Computed values

1. VZr2YO8 [I-4]: r²SCAN volume 11.6 Å³ per atom
2. Mg3ZnSe4 [Pmn21]: r2SCAN+rVV10 calculated band gap 2.96 eV
3. CaYGaGeO6 [Pc], (010) surface: r2SCAN+rVV10 surface energy 1.56 J/m²
4. AgCd4Al(BF4)4F10 [P-1]: HSE calculated least direct gap 3.52 eV, calculated band gap with spin-orbit coupling 3.49 eV